Relaxed structures from a DFT study of Y on Al's site in GaAlSb2 (P-4m2)

They can include metastable forms and reference structures, such as a clean host or a free molecule. Learned potentials proposed many of the starting structures, and made any amorphous part.

A periodic cell (Al11Ga12Sb24Y), relaxed in HSE06 with forces of up to 0.22 eV/Å left:
48
Lattice="-4.3383 -8.6766 -6.1288 4.3383 -8.6766 6.1288 -8.6766 4.3383 6.1288" pbc="T T T"
Al -6.546 -6.543 -3.108
Sb -2.205 -13.065 -1.575
Sb -6.475 -4.378 -1.582
Sb -6.507 -8.68 -1.528
Sb -2.157 -4.17 -1.358
Sb -2.18 -8.939 -1.332
Ga -8.634 -4.37 -0.07
Ga -8.684 -8.662 -0.008
Ga -4.399 -8.742 0.077
Ga 0.041 -8.744 0.059
Ga -4.379 -4.317 0.054
Sb -0.185 -15.223 1.349
Sb -8.455 -2.149 1.336
Sb 0.004 -10.918 1.54
Sb -8.658 -6.498 1.517
Sb -4.331 -6.521 1.526
Sb 0.02 -6.52 1.502
Sb -4.373 -10.91 1.568
Sb -4.308 -2.158 1.562
Sb 0.028 -2.144 1.56
Al -2.14 -6.493 3.031
Al -6.539 -10.864 3.082
Al -2.173 -10.861 3.057
Al -10.82 -6.561 3.064
Al -6.496 -6.503 3.061
Y -10.822 -2.205 3.085
Al -2.138 -2.174 3.084
Al -6.467 -2.149 3.071
Sb -2.131 -8.662 4.535
Sb 2.133 -8.709 4.542
Sb -6.518 -13.034 4.594
Sb -6.515 -8.677 4.579
Sb -2.176 -4.35 4.591
Sb -6.515 -4.335 4.589
Sb -6.519 0.017 4.596
Ga -4.294 -8.622 6.041
Ga -8.722 -8.676 6.056
Ga -0.003 -8.703 6.118
Ga -0.012 -4.363 6.123
Ga -4.348 -4.33 6.119
Ga -8.629 0.037 6.188
Sb -4.348 -6.51 7.633
Sb -0.039 -6.533 7.632
Sb -4.343 -2.162 7.636
Al -6.51 -6.537 9.18
Al -2.19 -6.507 9.176
Al -6.508 -2.205 9.171
Ga -4.388 -4.408 12.183

A periodic cell (Al11Ga12Sb24Y, charge -1, net moment 1 μB), relaxed in HSE06:
48
Lattice="-4.3383 -8.6766 -6.1288 4.3383 -8.6766 6.1288 -8.6766 4.3383 6.1288" pbc="T T T"
Al -6.421 -6.523 -3.185
Al -2.15 -10.837 -3.024
Sb -2.308 -4.351 -1.707
Sb -6.533 -8.653 -1.555
Sb -2.288 -8.602 -1.636
Sb -6.55 -4.385 -1.587
Sb -2.171 -13.017 -1.527
Ga -4.361 -4.362 -0.077
Ga -4.36 -8.718 -0.006
Ga -8.693 -4.333 -0.045
Ga -0.141 -4.15 0.019
Ga -0.025 -17.202 0.085
Ga -0.023 -13.183 0.072
Ga -0.186 -8.869 0.081
Sb -4.227 -2.182 1.414
Sb -4.387 -10.876 1.522
Sb -8.712 -6.506 1.493
Sb -4.388 -6.515 1.487
Sb -8.802 -2.224 1.516
Sb -0.003 -10.968 1.572
Sb -0.061 -6.543 1.555
Sb 0.024 -2.075 1.561
Sb 0.285 -15.19 1.75
Al -6.421 -2.142 2.796
Al -6.553 -6.519 3.041
Al -2.241 -6.531 3.046
Al 2.144 -6.479 3.04
Al -2.21 -10.867 3.059
Al -6.546 -10.848 3.072
Al 2.172 -10.783 3.1
Al -2.156 -2.166 3.079
Sb -6.591 -4.305 4.545
Y -8.922 -2.113 4.507
Sb -6.511 -0.004 4.469
Sb -6.567 -13.023 4.6
Sb -6.547 -8.673 4.605
Sb -2.214 -8.687 4.574
Sb 2.179 -8.611 4.6
Sb -2.22 -4.357 4.576
Ga -4.355 -8.738 6.142
Ga -0.023 -8.643 6.073
Ga -0.029 -4.354 6.101
Ga -4.41 -4.331 6.102
Ga -4.379 0.002 6.085
Sb -4.387 -6.514 7.615
Sb -0.005 -6.506 7.637
Sb -4.371 -2.159 7.622
Al -2.204 -6.472 9.134

A periodic cell (Al11Ga12Sb24Y, charge +2), relaxed in HSE06:
48
Lattice="-4.3383 -8.6766 -6.1288 4.3383 -8.6766 6.1288 -8.6766 4.3383 6.1288" pbc="T T T"
Al -6.471 -6.497 -3.11
Y -1.883 -6.49 -2.356
Sb -6.534 -8.672 -1.564
Sb -2.142 -13.144 -1.465
Sb -6.546 -4.349 -1.538
Sb -2.261 -9.209 -1.363
Sb -2.244 -3.778 -1.334
Ga -4.448 -8.742 0.039
Ga -8.699 -4.337 -0.016
Ga -4.442 -4.283 0.04
Ga -12.964 -4.26 0.058
Sb -0.038 -6.51 1.428
Sb -8.64 -6.542 1.47
Sb -4.332 -6.515 1.501
Sb -8.683 -2.157 1.466
Sb -4.371 -10.918 1.575
Sb -0.018 -10.881 1.556
Sb -4.333 -2.108 1.571
Sb 0.019 -2.133 1.55
Sb 0.17 -15.192 1.731
Al -10.794 -6.73 2.959
Al -6.512 -6.528 3.041
Al -2.16 -6.512 3.02
Al -6.541 -2.161 3.012
Al -6.554 -10.859 3.068
Al -2.188 -10.838 3.076
Al -2.146 -2.173 3.059
Sb -6.525 -13.02 4.607
Sb -6.517 -8.689 4.593
Sb -2.165 -8.652 4.58
Sb -2.169 -4.352 4.559
Sb -6.531 -4.34 4.55
Sb -6.543 0.009 4.56
Sb 2.192 -8.57 4.662
Ga -4.338 -8.673 6.085
Ga -0.016 -8.66 6.111
Ga -8.686 -4.424 6.094
Ga -0.023 -4.358 6.102
Ga -4.346 -4.331 6.06
Ga -4.362 -0.014 6.067
Ga -8.671 0.086 6.109
Ga -8.623 -8.76 6.189
Sb -4.305 -6.484 7.591
Sb -4.341 -2.176 7.599
Sb 0 -6.504 7.667
Al -6.471 -6.294 9.069
Al -6.514 -2.176 9.088
Al -2.179 -6.49 9.174

A periodic cell (Al11Ga12Sb24Y, charge -2), relaxed in HSE06:
48
Lattice="-4.3383 -8.6766 -6.1288 4.3383 -8.6766 6.1288 -8.6766 4.3383 6.1288" pbc="T T T"
Y -2.662 -6.698 -3.525
Al -2.24 -10.891 -3.006
Al -6.543 -6.562 -3.043
Sb -2.215 -4.383 -1.609
Sb -6.51 -8.694 -1.463
Sb -6.456 -4.367 -1.539
Sb -1.942 -12.953 -1.422
Sb -2.2 -8.728 -1.44
Ga -4.219 -13.037 -0.065
Ga -8.714 -8.661 0.035
Ga -0.005 -8.668 0.014
Ga -8.616 -4.32 -0.024
Ga -4.279 -4.324 0.023
Ga -0.076 -4.332 -0.047
Ga -0.072 -0.038 -0.003
Ga -4.341 -8.741 0.097
Sb -0.744 -15.043 0.924
Sb -8.612 -2.115 1.433
Sb -0.037 -10.859 1.456
Sb -8.724 -6.47 1.545
Sb -4.345 -6.502 1.547
Sb 0.026 -6.477 1.501
Sb -4.324 -2.152 1.549
Sb -0.028 -2.171 1.515
Sb -4.362 -10.927 1.578
Al -2.135 -6.475 3.041
Al -6.516 -2.146 3.04
Al -2.138 -10.869 3.057
Al -6.542 -10.847 3.094
Al 2.044 -10.837 3.076
Al -6.53 -6.485 3.065
Al 2.126 -6.369 3.137
Al -2.164 -2.17 3.099
Sb -2.028 -8.655 4.531
Sb 2.161 -8.65 4.532
Sb -6.528 -13.015 4.633
Sb -6.468 -8.651 4.562
Sb -6.519 -4.31 4.592
Sb -2.152 -4.344 4.634
Sb -6.543 0.017 4.593
Ga -4.214 -8.662 5.981
Ga 0.07 -8.643 6.157
Ga -4.35 -4.342 6.15
Ga -7.378 -8.758 7.086
Sb -4.439 -6.54 7.64
Sb -0.078 -6.486 7.701
Sb -4.392 -2.163 7.683
Al -2.273 -6.489 9.184

A periodic cell (Al11Ga12Sb24Y, charge -4, net moment 2 μB), relaxed in HSE06:
48
Lattice="-4.3383 -8.6766 -6.1288 4.3383 -8.6766 6.1288 -8.6766 4.3383 6.1288" pbc="T T T"
Y -3.03 -6.666 -3.592
Al -2.256 -10.824 -3.044
Al -6.271 -6.565 -3.005
Sb -2.216 -4.445 -1.678
Sb -2.035 -12.934 -1.51
Sb -2.194 -8.649 -1.537
Sb -6.438 -4.364 -1.52
Sb -6.515 -8.72 -1.445
Ga -4.225 -13.079 -0.009
Ga -0.03 -8.653 -0.021
Ga -8.59 -4.254 0.028
Ga -4.237 -4.294 -0.005
Ga -0.137 -4.319 -0.037
Ga -4.291 -8.758 0.059
Ga -8.716 -8.672 0.055
Ga -12.949 -4.313 0.078
Sb -0.903 -14.937 0.664
Sb -0.024 -10.831 1.444
Sb -8.719 -6.462 1.546
Sb -4.325 -6.494 1.501
Sb 0.013 -6.487 1.497
Sb -0.059 -2.166 1.522
Sb -4.351 -10.934 1.586
Sb -8.809 -2.126 1.584
Sb -4.355 -2.15 1.58
Al -6.494 -6.468 3.037
Al -6.58 -2.125 3.035
Al -6.521 -10.85 3.109
Al -2.12 -10.888 3.065
Al 2.066 -10.862 3.072
Al -2.148 -6.505 3.055
Al -2.186 -2.184 3.124
Al 2.103 -6.438 3.154
Sb -6.405 -8.628 4.545
Sb -6.468 -13.028 4.622
Sb -2.018 -8.684 4.567
Sb 2.237 -8.703 4.568
Sb -2.143 -4.365 4.649
Sb -6.509 -4.3 4.586
Sb -6.564 0.015 4.627
Ga -4.201 -8.724 6.069
Ga 0.124 -8.652 6.172
Ga -4.34 -4.347 6.169
Ga -7.47 -8.765 6.998
Sb -4.398 -6.549 7.662
Sb -4.394 -2.165 7.715
Sb 0.054 -6.529 7.774
Al -2.199 -6.503 9.184

A periodic cell (Al11Ga12Sb24Y, charge -3, net moment 1 μB), relaxed in HSE06 with forces of up to 0.11 eV/Å left:
48
Lattice="-4.3383 -8.6766 -6.1288 4.3383 -8.6766 6.1288 -8.6766 4.3383 6.1288" pbc="T T T"
Ga -4.284 -8.655 -6.041
Y -2.845 -6.665 -3.54
Al -2.25 -10.85 -3.025
Al -6.482 -6.575 -3.044
Sb -2.214 -4.399 -1.632
Sb -1.989 -12.946 -1.477
Sb -6.481 -8.707 -1.452
Sb -2.184 -8.694 -1.488
Sb -6.439 -4.38 -1.533
Ga -4.225 -13.043 -0.047
Ga -8.708 -8.66 0.027
Ga -0.009 -8.654 0
Ga -8.606 -4.304 -0.018
Ga -4.261 -4.316 0.02
Ga -0.103 -4.325 -0.035
Ga -4.281 -8.743 0.104
Sb -0.838 -14.962 0.815
Sb -0.037 -10.839 1.449
Sb -8.728 -6.468 1.539
Sb -4.338 -6.49 1.545
Sb 0.028 -6.483 1.502
Sb -0.04 -2.163 1.518
Sb -8.726 -2.146 1.489
Sb -4.353 -10.932 1.592
Sb -4.345 -2.15 1.557
Al -2.133 -6.496 3.049
Al -6.565 -2.149 3.027
Al -2.124 -10.883 3.067
Al -6.536 -10.847 3.09
Al 2.046 -10.833 3.081
Al -6.524 -6.487 3.055
Al 2.129 -6.414 3.142
Al -2.173 -2.179 3.105
Sb -2.017 -8.675 4.55
Sb -6.492 -13.021 4.608
Sb 2.252 -8.673 4.574
Sb -6.459 -8.649 4.56
Sb -2.151 -4.358 4.638
Sb -6.516 -4.311 4.583
Sb -6.556 0.006 4.598
Ga -4.214 -8.705 6.016
Ga -4.349 -4.351 6.15
Ga 0.119 -8.647 6.151
Ga -7.419 -8.748 7.082
Sb -4.438 -6.547 7.643
Sb -0.051 -6.498 7.718
Sb -4.388 -2.165 7.675
Al -2.265 -6.498 9.181

A periodic cell (Al11Ga12Sb24Y), relaxed in DD-RSH-CAM with forces of up to 0.23 eV/Å left:
48
Lattice="-4.3383 -8.6766 -6.1288 4.3383 -8.6766 6.1288 -8.6766 4.3383 6.1288" pbc="T T T"
Al -6.547 -6.544 -3.109
Sb -2.206 -13.068 -1.582
Sb -6.475 -4.379 -1.59
Sb -6.508 -8.679 -1.535
Sb -2.158 -4.169 -1.363
Sb -2.181 -8.942 -1.337
Ga -8.633 -4.37 -0.071
Ga -8.684 -8.661 -0.008
Ga -4.401 -8.743 0.078
Ga 0.042 -8.745 0.058
Ga -4.381 -4.318 0.054
Sb -8.454 -2.147 1.342
Sb -0.183 -15.223 1.357
Sb 0.003 -10.919 1.547
Sb -8.656 -6.497 1.522
Sb -4.33 -6.522 1.531
Sb 0.02 -6.52 1.504
Sb -4.375 -10.911 1.576
Sb -4.307 -2.158 1.57
Sb 0.029 -2.143 1.568
Al -2.139 -6.491 3.03
Al -6.541 -10.863 3.084
Al -2.174 -10.86 3.057
Al -10.817 -6.563 3.063
Al -6.495 -6.503 3.061
Y -10.82 -2.206 3.088
Al -2.137 -2.175 3.085
Al -6.467 -2.149 3.073
Sb -2.13 -8.66 4.528
Sb 2.132 -8.709 4.535
Sb -6.518 -13.034 4.59
Sb -6.515 -8.676 4.575
Sb -2.176 -4.351 4.587
Sb -6.515 -4.334 4.582
Sb -6.519 0.019 4.589
Ga -4.294 -8.621 6.04
Ga -8.723 -8.676 6.056
Ga -0.003 -8.705 6.118
Ga -0.011 -4.363 6.124
Ga -4.348 -4.329 6.118
Ga -8.628 0.038 6.188
Sb -4.348 -6.509 7.638
Sb -0.04 -6.534 7.638
Sb -4.342 -2.161 7.642
Al -6.51 -6.538 9.178
Al -2.191 -6.505 9.175
Al -6.508 -2.207 9.169
Ga -4.388 -4.41 12.183

A periodic cell (Al11Ga12Sb24Y, charge -1, net moment 1 μB), relaxed in DD-RSH-CAM:
48
Lattice="-4.3383 -8.6766 -6.1288 4.3383 -8.6766 6.1288 -8.6766 4.3383 6.1288" pbc="T T T"
Sb -4.022 -6.512 -4.346
Al -6.411 -6.523 -3.193
Al -2.146 -10.832 -3.02
Sb -2.291 -8.583 -1.661
Sb -2.302 -4.371 -1.728
Sb -6.533 -8.648 -1.561
Sb -6.548 -4.389 -1.595
Sb -2.167 -13.016 -1.531
Ga -4.353 -4.365 -0.083
Ga -4.354 -8.718 -0.01
Ga -8.693 -4.331 -0.046
Ga -0.146 -4.142 0.02
Ga -0.025 -17.189 0.095
Ga -0.022 -13.197 0.08
Ga -0.195 -8.876 0.078
Sb -4.225 -2.183 1.419
Sb -4.388 -10.876 1.528
Sb -8.713 -6.504 1.498
Sb -4.389 -6.516 1.49
Sb -0.059 -6.536 1.547
Sb -8.825 -2.226 1.525
Sb -0.002 -10.975 1.579
Sb 0.027 -2.066 1.571
Al -6.431 -2.144 2.788
Al -6.553 -6.517 3.042
Al -2.239 -6.529 3.04
Al 2.142 -6.476 3.037
Al -2.21 -10.868 3.059
Al -6.545 -10.848 3.076
Al 2.173 -10.786 3.105
Al -2.155 -2.164 3.083
Sb -6.598 -4.302 4.539
Y -8.916 -2.12 4.506
Sb -6.521 -0.009 4.466
Sb -6.572 -13.024 4.598
Sb -6.549 -8.671 4.603
Sb -2.216 -8.685 4.565
Sb 2.183 -8.609 4.595
Sb -2.223 -4.358 4.571
Ga -4.355 -8.742 6.144
Ga -0.024 -8.643 6.072
Ga -0.029 -4.356 6.101
Ga -4.415 -4.332 6.101
Ga -4.383 0.002 6.085
Sb -4.39 -6.516 7.62
Sb -0.005 -6.508 7.648
Sb -4.369 -2.159 7.629
Al -2.208 -6.474 9.137

A periodic cell (Al11Ga12Sb24Y, charge +2), relaxed in DD-RSH-CAM:
48
Lattice="-4.3383 -8.6766 -6.1288 4.3383 -8.6766 6.1288 -8.6766 4.3383 6.1288" pbc="T T T"
Al -6.465 -6.497 -3.116
Y -1.874 -6.489 -2.328
Sb -6.535 -8.669 -1.574
Sb -2.139 -13.148 -1.471
Sb -6.547 -4.351 -1.546
Sb -2.266 -9.218 -1.372
Sb -2.248 -3.767 -1.342
Ga -4.451 -8.741 0.039
Ga -8.701 -4.336 -0.016
Ga -4.444 -4.285 0.04
Ga -12.964 -4.252 0.064
Sb -0.038 -6.51 1.428
Sb -8.637 -6.542 1.474
Sb -4.33 -6.516 1.508
Sb -8.697 -2.156 1.477
Sb -4.371 -10.918 1.581
Sb -0.02 -10.882 1.559
Sb -4.333 -2.109 1.578
Sb 0.019 -2.131 1.554
Sb 0.192 -15.192 1.755
Al -10.792 -6.74 2.955
Al -6.511 -6.527 3.041
Al -2.157 -6.512 3.019
Al -6.546 -2.162 3.009
Al -6.554 -10.859 3.069
Al -2.188 -10.838 3.076
Al -2.145 -2.173 3.058
Sb -6.533 -4.338 4.543
Sb -6.528 -13.021 4.602
Sb -6.52 -8.688 4.587
Sb -2.165 -8.652 4.574
Sb -2.168 -4.352 4.552
Sb -6.545 0.007 4.553
Sb 2.195 -8.566 4.656
Ga -4.339 -8.675 6.085
Ga -0.015 -8.662 6.11
Ga -8.69 -4.425 6.091
Ga -0.022 -4.357 6.101
Ga -4.347 -4.331 6.058
Ga -4.363 -0.016 6.066
Ga -8.674 0.086 6.106
Ga -8.622 -8.767 6.196
Sb -4.303 -6.484 7.595
Sb -4.34 -2.176 7.606
Sb 0.001 -6.505 7.674
Al -6.471 -6.284 9.063
Al -6.517 -2.176 9.085
Al -2.179 -6.491 9.174

A periodic cell (Al11Ga12Sb24Y, charge -2), relaxed in DD-RSH-CAM:
48
Lattice="-4.3383 -8.6766 -6.1288 4.3383 -8.6766 6.1288 -8.6766 4.3383 6.1288" pbc="T T T"
Y -2.676 -6.728 -3.533
Al -2.239 -10.892 -3.001
Al -6.539 -6.56 -3.042
Sb -2.217 -4.401 -1.639
Sb -6.508 -8.693 -1.468
Sb -6.452 -4.367 -1.541
Sb -1.902 -12.943 -1.41
Sb -2.196 -8.73 -1.44
Ga -4.2 -13.04 -0.071
Ga -0.083 -4.331 -0.054
Ga -8.714 -8.662 0.036
Ga -0.001 -8.667 0.017
Ga -8.615 -4.316 -0.021
Ga -4.269 -4.324 0.02
Ga -0.069 -0.031 0.003
Ga -4.341 -8.744 0.1
Sb -0.756 -15.028 0.917
Sb -8.625 -2.11 1.448
Sb -0.046 -10.866 1.451
Sb 0.031 -6.473 1.508
Sb -0.026 -2.171 1.522
Sb -4.365 -10.934 1.583
Sb -8.729 -6.469 1.55
Sb -4.346 -6.502 1.552
Sb -4.325 -2.152 1.554
Al -2.134 -6.472 3.039
Al -6.519 -2.144 3.04
Al -2.141 -10.87 3.056
Al -6.546 -10.849 3.093
Al 2.034 -10.835 3.077
Al -6.533 -6.483 3.061
Al 2.128 -6.356 3.147
Al -2.164 -2.171 3.1
Sb -2.025 -8.654 4.523
Sb 2.164 -8.643 4.525
Sb -6.527 -13.015 4.631
Sb -6.48 -8.65 4.553
Sb -6.517 -4.309 4.585
Sb -2.145 -4.344 4.633
Sb -6.544 0.019 4.588
Ga -4.217 -8.664 5.977
Ga 0.073 -8.64 6.159
Ga -4.349 -4.345 6.151
Ga -7.372 -8.761 7.089
Sb -4.449 -6.545 7.647
Sb -0.078 -6.482 7.711
Sb -4.397 -2.165 7.69
Al -2.279 -6.488 9.183

A periodic cell (Al11Ga12Sb24Y, charge -4, net moment 2 μB), relaxed in DD-RSH-CAM with forces of up to 0.11 eV/Å left:
48
Lattice="-4.3383 -8.6766 -6.1288 4.3383 -8.6766 6.1288 -8.6766 4.3383 6.1288" pbc="T T T"
Y -3.04 -6.681 -3.591
Al -2.254 -10.823 -3.042
Al -6.276 -6.568 -3.001
Sb -2.212 -4.458 -1.7
Sb -2 -12.926 -1.504
Sb -2.188 -8.646 -1.543
Sb -6.437 -4.363 -1.523
Sb -6.513 -8.724 -1.448
Ga -4.209 -13.083 -0.012
Ga -0.026 -8.651 -0.022
Ga -4.227 -4.293 -0.009
Ga -0.141 -4.319 -0.041
Ga -8.588 -4.247 0.034
Ga -4.287 -8.76 0.06
Ga -8.717 -8.671 0.056
Ga -12.95 -4.31 0.077
Sb -0.918 -14.933 0.668
Sb -0.034 -10.836 1.441
Sb -4.325 -6.493 1.503
Sb 0.017 -6.483 1.504
Sb -0.061 -2.166 1.527
Sb -4.355 -10.939 1.59
Sb -8.721 -6.46 1.55
Sb -4.358 -2.15 1.585
Sb -8.827 -2.123 1.603
Al -6.495 -6.464 3.033
Al -6.586 -2.123 3.033
Al -6.525 -10.851 3.11
Al -2.124 -10.888 3.066
Al 2.059 -10.863 3.07
Al -2.149 -6.504 3.055
Al -2.188 -2.186 3.125
Al 2.105 -6.43 3.162
Sb -6.411 -8.625 4.535
Sb -6.465 -13.028 4.62
Sb -2.014 -8.683 4.561
Sb 2.241 -8.701 4.558
Sb -2.137 -4.365 4.648
Sb -6.505 -4.297 4.578
Sb -6.566 0.016 4.621
Ga -4.202 -8.729 6.068
Ga 0.129 -8.65 6.173
Ga -4.339 -4.347 6.17
Ga -7.469 -8.768 6.995
Sb -4.403 -6.553 7.667
Sb -4.397 -2.164 7.722
Sb 0.053 -6.528 7.785
Al -2.204 -6.503 9.184

A periodic cell (Al11Ga12Sb24Y, charge -3, net moment 1 μB), relaxed in DD-RSH-CAM with forces of up to 0.10 eV/Å left:
48
Lattice="-4.3383 -8.6766 -6.1288 4.3383 -8.6766 6.1288 -8.6766 4.3383 6.1288" pbc="T T T"
Ga -4.283 -8.653 -6.04
Y -2.862 -6.684 -3.537
Al -2.249 -10.85 -3.021
Al -6.471 -6.577 -3.045
Sb -2.212 -4.412 -1.656
Sb -1.954 -12.937 -1.469
Sb -6.479 -8.708 -1.455
Sb -2.178 -8.693 -1.491
Sb -6.436 -4.381 -1.538
Ga -4.209 -13.047 -0.051
Ga -8.707 -8.661 0.028
Ga -0.004 -8.651 0.001
Ga -8.604 -4.298 -0.014
Ga -4.252 -4.316 0.016
Ga -0.107 -4.323 -0.039
Ga -4.278 -8.746 0.106
Sb -0.849 -14.954 0.805
Sb -0.047 -10.845 1.445
Sb -8.732 -6.467 1.543
Sb -4.339 -6.489 1.549
Sb 0.032 -6.478 1.509
Sb -0.042 -2.163 1.526
Sb -8.743 -2.142 1.506
Sb -4.356 -10.938 1.596
Sb -4.348 -2.15 1.561
Al -2.133 -6.495 3.048
Al -6.569 -2.148 3.025
Al -2.128 -10.884 3.067
Al -6.539 -10.848 3.089
Al 2.036 -10.832 3.081
Al -6.528 -6.485 3.051
Al -2.177 -2.179 3.107
Al 2.131 -6.404 3.15
Sb -2.013 -8.674 4.544
Sb -6.49 -13.021 4.604
Sb 2.256 -8.668 4.566
Sb -6.469 -8.647 4.552
Sb -2.144 -4.358 4.636
Sb -6.514 -4.31 4.576
Sb -6.557 0.006 4.592
Ga -4.216 -8.709 6.014
Ga 0.125 -8.643 6.154
Ga -4.348 -4.354 6.151
Ga -7.416 -8.75 7.082
Sb -4.448 -6.552 7.649
Sb -0.049 -6.495 7.731
Sb -4.392 -2.166 7.682
Al -2.271 -6.497 9.18
